DFT results

* BaSrCo2Ga2Sn4 (Amm2): DFT-r2SCAN density 6.839 g/cm³, mean distance to the nearest neighbour 2.613 Å, lattice constant a 6.590 Å, lattice constant b 6.585 Å, lattice constant c 10.71 Å, mean distance from the Co site to its 5 nearest neighbours 2.500 Å
* NaCl-type cadmium sulfide, +2% (001) biaxial strain: DFT-r2SCAN density 5.755 g/cm³, mean distance to the nearest neighbour 2.688 Å, shortest distance from S to its first shell of neighbours 2.688 Å, longest distance from S to its first shell of neighbours 2.784 Å, strain normal to the (001) plane -1.520 %; vs observed: unstrained CdS (P63mc): density = 4.82 g/cm³ (300 K)
* Sc2NiGa3 (P3m1): DFT-r2SCAN density 5.839 g/cm³, mean distance to the nearest neighbour 2.575 Å, lattice constant a 4.172 Å, lattice constant c 6.751 Å, mean distance from the Ni site to its 10 nearest neighbours 2.725 Å
* Al3Ga2N4As (R3m): DFT-r2SCAN density 4.374 g/cm³, mean distance to the nearest neighbour 1.962 Å, lattice constant a 3.076 Å, lattice constant c 48.85 Å, mean distance from the Al site to its first shell of neighbours 1.886 Å
* In3Te2S2 (C2/m): DFT-PBEsol density 6.093 g/cm³, mean distance to the nearest neighbour 2.727 Å, lattice constant a 13.06 Å, lattice constant b 3.978 Å, lattice constant c 7.017 Å, β of the conventional cell 97.05 °
* TaTi5Rh2 (P-4m2): DFT-r2SCAN density 8.200 g/cm³, mean distance to the nearest neighbour 2.578 Å, lattice constant a 5.031 Å, lattice constant c 5.009 Å, mean distance from the Ti site to its 14 nearest neighbours 2.919 Å
* V2PtS4Se2 (P3m1): r2SCAN+D3(BJ) density 5.683 g/cm³, mean distance to the nearest neighbour 2.405 Å, lattice constant a 3.434 Å, lattice constant c 16.68 Å, mean distance from the V site to its 6 nearest neighbours 2.421 Å
* Pt2CuGa2 (P-3m1): DFT-r2SCAN density 12.47 g/cm³, mean distance to the nearest neighbour 2.517 Å, lattice constant a 4.191 Å, lattice constant c 5.194 Å, mean distance from the Cu site to its 6 nearest neighbours 2.591 Å
* In4SbAs5 (Imm2): DFT-r2SCAN density 5.330 g/cm³, mean distance to the nearest neighbour 2.664 Å, lattice constant a 4.310 Å, lattice constant b 22.68 Å, lattice constant c 6.093 Å, mean distance from the Sb site to its 4 nearest neighbours 2.825 Å
* Ti3Ta2NbV3Ru3 (Cmm2): DFT-r2SCAN density 9.626 g/cm³, mean distance to the nearest neighbour 2.690 Å, lattice constant a 4.373 Å, lattice constant b 13.12 Å, lattice constant c 6.342 Å, mean distance from the V site to its 8 nearest neighbours 2.705 Å
* chalcopyrite BeSiAs2: DFT-r2SCAN density 4.091 g/cm³, mean distance to the nearest neighbour 2.285 Å, lattice constant a 5.338 Å, lattice constant c 10.65 Å, mean distance from the Be site to its 4 nearest neighbours 2.259 Å
* Cd5Be3Se4Te4 (R3m): DFT-PBEsol density 5.529 g/cm³, mean distance to the nearest neighbour 2.512 Å, lattice constant a 4.184 Å, lattice constant c 84.13 Å, mean distance from the Be site to its 4 nearest neighbours 2.456 Å